{"formula": "threefold-coordinated Si atom (C_3≡Si•) near the interface of SiO2 on polar 4H-SiC faces", "case": "0.8 Å into the 4H-SiC from interface 1, the Si face, (0001), of 4H-SiC against SiO2, total charge 0, reaction: Si• + HCl → Si-Cl + H", "xc": "LC-ωPBE", "remark": "one path at one site in one model; an end point may not be fully relaxed; not checked against measurements", "ΔE of reaction, isolated reactants to isolated products [eV]": 1.55}
{"formula": "tetragonal MgZnSe2", "sg": "P-4m2", "case": "interstitial ruthenium, alloy with an ordered atomic arrangement", "xc": "r2SCAN+rVV10 with HSE06 band edges", "remark": "a lower state may be missing; less sure for a partly filled d or f shell; the host's gap may be too narrow", "(2+/+) defect level above the top of the valence band [eV]": 1.20, "(2+/+) defect level below the bottom of the conduction band [eV]": 1.74, "(+/0) defect level above the top of the valence band [eV]": 1.89, "(+/0) defect level below the bottom of the conduction band [eV]": 1.05}
{"formula": "amorphous Ga-Zn oxide (Ga:Zn = 2:1)", "case": "O atom (bonded to 2 Ga and 1 Zn; 3.10 Å from the defect) (the higher in shift of 2 such) at interstitial H (charge +1; as a hydroxyl; nearest metals Zn at 2.4 Å, Ga at 2.4 Å, Ga at 2.6 Å, Zn at 2.6 Å and Ga at 2.8 Å)", "xc": "r²SCAN", "remark": "not checked against measurements; a learned potential made the glass; includes a lasting rearrangement of the glass; without the cell's charged background, about 0.2 eV higher per unit of positive charge; with the core hole its sign may differ", "initial-state O 1s core-level binding energy shift relative to the O average in the defect-free film [eV]": 0.04, "change in the atom's initial-state O 1s binding energy on introducing the defect [eV]": -0.01}
{"formula": "Mo((CH3)3CN)2Cl2* → Mo((CH3)3CN)2Cl* + Cl* over Mo(110) at 11.4 preadsorbed H per nm²", "case": "slab cell with a surface area of 1.75 nm²", "xc": "harmonic transition-state theory on optB88-vdW//rev-vdW-DF2", "remark": "the same calculation in rev-vdW-DF2 missed its lab check on clean surfaces' barriers; the barrier may be too high, as the path starts above the reactants' lowest state; may be too fast, as any rise to the separated fragments isn't counted", "log10 kf(200 °C) in s⁻¹": 6.9, "log10 kf(300 °C) in s⁻¹": 7.9, "log10 kf(400 °C) in s⁻¹": 8.6, "log10 γ (reaction probability per gas-phase collision with the surface, no blocking by the layer, 300 °C)": 0.0}
{"formula": "adsorbate-free In2O3(111) in the bixbyite structure", "case": "Cl atom (bonded to Mo, and to In of the surface) of intact adsorbed MoO2Cl2, areal coverage of 0.56 per square nanometer", "xc": "HSE06 ΔSCF on r2SCAN+rVV10 geometries", "remark": "its lab check passed, but had no case like this; at best metastable, as a reacted form is lower", "Cl 2p3/2 binding energy (referenced to the vacuum level of the adsorbate-free surface, calibrated to one measured line) [eV]": 204.60}
{"formula": "α-Al2O3", "case": "gallium replacing aluminum neighboring carbon replacing aluminum, charge 0, spin 1/2, about C1 symmetry, nucleus: O with 4 Al at 1.84 to 1.97 Å, 2.57 Å from the atom with the most spin", "xc": "r2SCAN on HSE06 geometries", "remark": "this charge is never the stable one", "e²qQ/h for ¹⁷O [MHz]": 2.52, "atomic spin population (Voronoi partitioning) [electrons]": 0.017}
{"formula": "anatase TiO2", "sg": "I41/amd", "case": "magnesium replacing titanium, spin state with total moment 1 μB for defect charge -1 and 0 μB for defect charge -2", "xc": "DD-r2SCAN", "remark": "one charge is never the lowest (negative U); such values missed their lab check", "ħω_eff, charge state q = -1, along the -1/-2 configuration coordinate [meV]": 39, "reorganization energy in charge state -2, from the optimized geometry of charge state -1 [eV]": 1.59, "Huang-Rhys parameter for charge state -2, from the relaxed geometry of charge state -1": 33, "ħω_eff, charge state q = -2, along the -1/-2 configuration coordinate [meV]": 45, "emission bandwidth at 0 K for electron capture by a center of charge -1 [eV]": 0.64}
{"formula": "4H-SiC", "case": "arsenic replacing silicon neighboring aluminum replacing silicon, 4H polytype, charge 0, on the Si site with 4 C at 1.89 to 1.90 Å and the Si site with 4 C at 1.88 to 1.89 Å, atom: C with 2 Si at 1.87 Å, 1 As at 1.89 Å and 1 Al at 1.99 Å, 1.9 Å from the defect", "xc": "HSE06 ΔSCF on r2SCAN geometries", "remark": "such values missed their lab check", "carbon 1s core-electron binding energy minus its value at the same site in the defect-free lattice [eV]": 0.11, "C 1s core-level shift with respect to the site-averaged pristine bulk value [eV]": 0.14}
{"formula": "one Nb atom on free-standing monolayer 1H-WS2 with a vacancy of one W and all its six S neighbours", "xc": "HSE06+rVV10 on r2SCAN+rVV10 geometries", "remark": "not checked against measurements; the empty opening is metastable; leaving the opening costs more", "through-sheet diffusion barrier from where the atom lands [eV]": 0.22}
{"formula": "AuAl2", "sg": "Fm-3m", "case": "Pd migration by the vacancy mechanism, on Al's site, paired with a vacancy of Al", "xc": "optB86b-vdW on r2SCAN geometries", "remark": "the same calculation in r2SCAN missed its lab check", "activation energy of diffusion at a fixed vacancy concentration [eV]": 0.77}
{"formula": "chlorine interstitial (Cl_i) in a-In-Ga-Zn-O with In:Ga:Zn = 4:1:1", "case": "charge -1, as a chloride ion, with Cl bonded to Zn at 2.33 Å, Zn at 2.52 Å, In at 2.64 Å", "xc": "r²SCAN", "remark": "a learned potential made the glass", "harmonic wavenumber of the highest localised defect vibration (host immobilised) [1/cm]": 234, "Bader charge of that Cl [e]": -0.65}
{"formula": "(2×1)-reconstructed Si(100) surface with one Si–OH and one Si–H per dimer, all Si–OH on the same side of the row", "case": "intact adsorbed HexSH, areal coverage of 0.85 per square nanometer", "xc": "r2SCAN on r2SCAN+rVV10 geometries", "remark": "the surface is metastable, as it has a lower form", "E_vac(with adsorbate) − E_vac(without adsorbate) [eV]": -0.05}